* ordered Sn₀.₂₅Si₀.₇₅ (R3m): RPBE wavenumber of the lowest-lying optical phonon at the Brillouin zone centre (negative if imaginary) 82.64 cm-1
* hcp Mg, ε_biax = +3% in the (101̄0) plane, all other strains zero: PBEsol wavenumber of the lowest-lying optical phonon at the Brillouin zone centre (negative if imaginary) 115.8 cm-1
* TlGaF₄ (I4̄m2): PET-MAD-S 1.6 (machine-learned potential) wavenumber of the lowest-lying optical phonon at the Brillouin zone centre (negative if imaginary) -56.52 cm-1
* MgCoGe₂N₄ (Cm): MACE-MPA-0 (machine-learned potential) wavenumber of the lowest-lying optical phonon at the Brillouin zone centre (negative if imaginary) -208.6 cm-1
* Ta₃Ti₂V₂C₇ (R3̄m): PET-MAD-S 1.6 (machine-learned potential) wavenumber of the lowest-lying optical phonon at the Brillouin zone centre (negative if imaginary) 65.15 cm-1
* Pb₃HfZr₂S₉ (Cmmm): PET-MAD-S 1.6 (machine-learned potential) wavenumber of the lowest-lying optical phonon at the Brillouin zone centre (negative if imaginary) -116.7 cm-1
* Ga₂Ru (P4/mmm): SevenNet-l3i5 (machine-learned potential) wavenumber of the lowest-lying optical phonon at the Brillouin zone centre (negative if imaginary) 94.16 cm-1
* B₂O₃-I: PBEsol wavenumber of the lowest-lying optical phonon at the Brillouin zone centre (negative if imaginary) 112.1 cm-1, average electronic part of the relative permittivity 2.894, static refractive index n(0) averaged over directions 1.701, extraordinary minus ordinary refractive index -0.018 [expt.: refractive index = 1.648 (hexagonal, at 589 nm, only one index listed), size of the birefringence = 0.033 (hexagonal)]